At the r2SCAN meta-GGA level, orthorhombic Co5LaGe3 (Cmcm) shows a DOS at the Fermi level of 0.37 per eV per atom. At the r2SCAN meta-GGA level, orthorhombic AlNb2Zr (Cmcm) shows a DOS at the Fermi level of 1.02 per eV per atom. According to r2SCAN meta-GGA, triclinic PdRhNi3 (P-1) has a DOS at the Fermi level of 1.05 per eV per atom. According to r2SCAN meta-GGA, tetragonal Th3Si2 (P4/mbm) has a DOS at the Fermi level of 0.81 per eV per atom. According to r2SCAN+rVV10, CsUTiTe5 (Pmma) has a DOS at the Fermi level of 0.29 per eV per atom. According to r2SCAN meta-GGA, orthorhombic CuPd2Ti3 (Cmmm) has a DOS at the Fermi level of 0.77 per eV per atom. At the r2SCAN meta-GGA level, orthorhombic ZnPt2Ni (Cmmm) shows a DOS at the Fermi level of 0.56 per eV per atom. According to r2SCAN meta-GGA, Sr2Pd3Ga5 (Ibam) has a DOS at the Fermi level of 0.36 per eV per atom. At the r2SCAN meta-GGA level, monoclinic PdMnAs (P21/m) shows a DOS at the Fermi level of 0.47 per eV per atom. At the r2SCAN meta-GGA level, orthorhombic AlNb3C (Cmcm) shows a DOS at the Fermi level of 0.41 per eV per atom. At the r2SCAN meta-GGA level, monoclinic Sn2Zn3Sr (C2/m) shows a DOS at the Fermi level of 0.26 per eV per atom. According to r2SCAN meta-GGA, orthorhombic AlYGe (Cmcm) has a DOS at the Fermi level of 0.26 per eV per atom. According to r2SCAN meta-GGA, orthorhombic AlZn2Sr (Cmcm) has a DOS at the Fermi level of 0.35 per eV per atom. According to r2SCAN meta-GGA, cubic SnRh6La12 (Im-3) has a DOS at the Fermi level of 0.66 per eV per atom. At the r2SCAN meta-GGA level, rhombohedral Al6GaPdBa2 (R-3m) shows a DOS at the Fermi level of 0.27 per eV per atom. According to r2SCAN+rVV10, rhombohedral Pu3PbRb3Se8 (R-3m) has a DOS at the Fermi level of 0.59 per eV per atom. At the r2SCAN meta-GGA level, tetragonal Zn3AuCa2Ge4 (P-4m2) shows a DOS at the Fermi level of 0.26 per eV per atom. According to r2SCAN meta-GGA, tetragonal AlPdNiMn (I-4m2) has a DOS at the Fermi level of 0.37 per eV per atom. At the r2SCAN+U level, Ba4Bi3CuO12 (I4/mmm) shows a DOS at the Fermi level of 0.060 per eV per atom. At the r2SCAN meta-GGA level, orthorhombic IrCr5V6 (Immm) shows a DOS at the Fermi level of 0.59 per eV per atom. At the r2SCAN meta-GGA level, hexagonal GaY4C2S (P-6m2) shows a DOS at the Fermi level of 0.54 per eV per atom. At the r2SCAN meta-GGA level, orthorhombic Cr3C (Pnma) shows a DOS at the Fermi level of 0.60 per eV per atom. At the r2SCAN meta-GGA level, orthorhombic In4RhCa (Cmcm) shows a DOS at the Fermi level of 0.42 per eV per atom. According to r2SCAN meta-GGA, tetragonal AlFe2La2 (P4/mbm) has a DOS at the Fermi level of 0.75 per eV per atom.